LaRh3B (Pm-3m); r²SCAN+rVV10; maximum local magnetic moment: 0.19 μ_B; net magnetization: 0.08 T; absolute DOS spin polarization at E_F: 26 %; magnetic energy difference ΔE = E_other − E_FM (lowest-energy other order): 2 meV per magnetic atom
full-Heusler YPd2Sb, (111) surface plane; DFT-r2SCAN; γ_surf: 1.04 J/m^2
LiSiBO4 (Pc); DFT-r2SCAN; net magnetic moment μ: 0.00 μB/atom
Gd2O2(OH)Cl (Pm); DFT-r2SCAN; ΔE_f: -3.02 eV per atom
BaIr2B2 (I4/mmm), (001) surface plane, a different cut; DFT-PBE; γ_surf: 0.99 J/m^2
PtRh2Te2 (Cmcm), (001) surface plane; PET-MAD, on a structure that it relaxed and DFT didn't; adsorption energy of atomic oxygen with the structure optimized and evaluated by a machine-learning potential: 1.79 eV; MLIP adsorption energy of OH (MLIP-relaxed structure): 0.69 eV; difference in adsorption energies (O minus OH) from geometry optimisation with a machine-learned force field: 1.09 eV
Mn3Ni4Sb3 (Imm2); DFT-r2SCAN; ΔE_f: -0.30 eV per atom
Nb2Mo3Si2N8 (P-6m2), non-spin-polarized; DFT-r2SCAN; density: 6.54 g cm⁻³; atomization energy per atom: 6.08 eV per atom; N(E_F): 0.153 per eV per atom
Sc2Ni2In (P4/mbm); DFT-r2SCAN; net magnetic moment μ: 0.00 μB/atom
Tl2Tc3Se6 (C2/c); DFT-r2SCAN; density: 7.27 g cm⁻³; energy above the lowest-energy combination of other phases: -75 meV per atom; atomization energy per atom: 4.07 eV per atom
NiBi3 (Pnma), (001) surface plane, non-spin-polarized; r²SCAN+rVV10; WF: 3.87 eV
wurtzite magnesium sulphide (P6_3mc); DFT-r2SCAN; density: 2.06 g cm⁻³; energy above the lowest-energy combination of other phases: 22 meV per atom; atomization energy per atom: 3.99 eV per atom [experiment: MgS (Fm-3m): cohesive energy = 185 kcal/mol, or 4.01 eV per atom (six-coordinate structure); MgS (cubic, Fm-3m): density = 2.68 g/cm³ (298 K)]
Ba2CuO4 (I4/mmm); DFT-r2SCAN; density: 6.44 g cm⁻³; energy above the lowest-energy combination of other phases: 64 meV per atom; atomization energy per atom: 4.69 eV per atom; N(E_F): 0.34 per eV per atom
Ba2CuO2Cl (R-3m), (0001) surface plane; r²SCAN+rVV10; γ_surf: 0.59 J/m^2
NaBiW2O8 (I-4); r²SCAN+rVV10; ΔE_f: -2.20 eV per atom
Pb2BiF7 (Cm); PBEsol, on the structure from r²SCAN; optical dielectric constant ε_∞ (PBEsol): 3.5
zinc-doped GaSb with a dopant concentration of 10^19.95 cm⁻³, annealed at 500 °C after growth at 700 °C, an anion share of 0.75 and a hydrogen partial pressure of 10^−3 bar; HSE (33% exact exchange) defect energies in mass action (remark: in holes, at the solubility limit); doping limit in cm⁻³ (log10): 20.53
Ba3Sc4O9 (R-3); DFT-r2SCAN; density: 5.31 g cm⁻³; energy above the lowest-energy combination of other phases: -14 meV per atom; atomization energy per atom: 6.50 eV per atom
RhTaO4 (I4_1md); DFT-r2SCAN; density: 8.58 g cm⁻³; atomization energy per atom: 6.31 eV per atom
ThPa3 (Pm-3m); DFT-PBE; ΔE_f: 0.06 eV per atom
Rh5Ga4Ge (R-3m); DFT-r2SCAN; net magnetic moment μ: 0.00 μB/atom
Si: silicon with 1 N and 1 H added, and 3 Si removed, in charge state −2, structure e98441; DFT-r2SCAN; energy relative to the starting structure: -0.84 eV
Cu3RhCl6 (R-3); DFT-HSE06; calculated E_g^dir: 2.52 eV
ZrRhGe (Pnma); r²SCAN+rVV10; ΔE_f: -1.02 eV per atom